When MgSe (P42/mnm) (-0.8% biaxial strain in the (100) plane) is calculated with r2SCAN+D3(BJ), the strain energy per atom is -0.026 meV per atom and the direction-averaged in-plane stress σ_ip (positive for tension) is -0.016 GPa.
We ran GGA-PBEsol on Er2CuAu (Fm-3m) and found that its density of states within about 0.2 eV of the Fermi energy is 3.406 states/eV per atom, its mean Fermi velocity ⟨v_F⟩ is 0.994 10⁵ m/s, its near-E_F spin polarization is -82.72 % and its maximum local spin moment is 2.513 Bohr magnetons.
We ran HSE on HfMn3P2 (I4mm) (remark: doubtful) and found that its second-order elastic constant C44 is 51.87 GPa, its Hill-averaged Poisson ratio is 0.275, its aggregate compressional wave velocity V_P is 5.071 km s⁻¹, its polycrystalline shear wave velocity is 2.827 km s⁻¹ and its Debye characteristic temperature from elastic data is 375.9 K.
We ran GFN1-xTB (tight binding) on ordered Ge0.25Si0.75 (R-3) (+0.5% uniaxial strain along [0001]) and found that its density of states within about 0.2 eV of the Fermi energy is 0.139 states/eV per atom, its strain energy per atom is 0.177 meV per atom and its uniaxial stress (+ tensile, − compressive) is 0.580 GPa.
We ran r²SCAN on barium indate (C2/m) and found that its E_form is -2.3 eV per atom.
We ran HSE on BaSiSe3 (C2/m) and found that its computed E_g (direct) is 3.345 eV.
When VMoN (P4/nmm) is calculated with r²SCAN, the out-of-plane (c-axis) ρλ product is 16.80 10⁻¹⁶ Ω m².
When Lu2MoO6 (I-42m) is calculated with GGA-PBEsol, the frequency of the lowest Γ-point optical mode (negative values denote imaginary frequencies) is 71.59 cm-1, the orientationally averaged electronic relative permittivity ε_r,∞ is 4.340, the polarization-averaged long-wavelength refractive index is 2.083 and the double refraction (n_e − n_o) is -0.031.
We ran HSE on HP-clinoenstatite magnesium metasilicate (at 2 GPa) and found that its longest center-to-vertex distance in the Mg coordination polyhedron is 2.319 Å and its volume change is -1.902 %.
When Mg2ScWS3O3 (P1) is calculated with GGA-PBEsol, the density of states within about 0.4 eV of the Fermi energy is 0.281 states/eV per atom, the Hill-averaged shear modulus G_H is 35.97 GPa, the polycrystalline Young's modulus (Hill) is 95.77 GPa, the frequency of the highest optical mode at Γ in the computed cell is 885.8 cm-1, the mixing enthalpy with respect to R3 Mg2ScWO6 and R3 Mg2ScWS6 is 83.66 meV per atom and the Hill-averaged Poisson ratio is 0.331.
We ran r²SCAN on ordered Sn0.6Ge0.4S2 (P-3m1) and found that its computed E_g (direct) is 1.329 eV.
We ran HSE on In3Al2P4As (R3m) and found that its computed bandgap energy is 1.9 eV.
When Ag2Cu3 (R-3m) is calculated with MACE-MPA-0 (machine-learned potential), the frequency of the lowest Γ-point optical mode (negative values denote imaginary frequencies) is 71.23 cm-1.
We ran rVV10 on InSnSe3 (P-31m) and found that its mean atomic volume is 29 A^3/atom.
We ran GGA-PBEsol on Ni3In (Pm-3m) (+2.4% uniaxial strain along [001]) and found that its frequency of the lowest Γ-point optical mode (negative values denote imaginary frequencies) is 125.1 cm-1.
When ordered Mg0.25Cd0.75PtIn (P-43m) is calculated with GGA-PBEsol, the aggregate compressional wave velocity V_P is 3.461 km s⁻¹, the polycrystalline shear wave velocity is 1.361 km s⁻¹ and the Debye characteristic temperature from elastic data is 165.9 K.
When InGa5NP4As (R3) is calculated with MACE-MPA-0+D3(BJ) (machine-learned potential), the Hill-averaged shear modulus G_H is 37.36 GPa, the polycrystalline Young's modulus (Hill) is 96.56 GPa, the second-order elastic constant C11 is 127.7 GPa, the second-order elastic constant C12 is 54.79 GPa, the second-order elastic constant C13 is 41.88 GPa and the second-order elastic constant C33 is 166.8 GPa.
We ran MACE-MPA-0 (machine-learned potential) on BaBi2Al2O7 (R32) (+1.5% biaxial strain in the (0001) plane, other dimensions held) (remark: without LO-TO splitting) and found that its top zone-centre optical mode is 872 cm-1.
We ran LDA on Ba2SrTl3S3Cl3 (Cm) and found that its mean atomic volume is 30 A^3/atom.
When ordered MgScMo0.5W0.5O4 (C2/m) (-1.5% uniaxial strain along [010]) is calculated with r²SCAN (remark: not the ground state; without LO-TO splitting), the top zone-centre optical mode is 658 cm-1.
We ran CAM-B3LYP on BeAg2TiSe4 (I-4) (at 3 GPa) and found that its mean atomic volume is 23 A^3/atom.
We ran LDA on NaSnAs (R3m) and found that its mean atomic volume is 26 A^3/atom.
We ran LDA on ordered Sr0.5Ba0.5CuAs (P-3m1) and found that its mean atomic volume is 22 A^3/atom.
When Sc2GaN3 (C2/m) is calculated with PET-OMAD-S (machine-learned potential), the mean atomic volume is 11 A^3/atom.